- Sr₄BiMoH₄ (Cmmm, #65): HISS (remark: doubtful: the cell and its end members may not have kept one structure) energy of mixing from Sr2BiH2 and Sr2MoH2 in the I4/mmm structure -50.37 meV/atom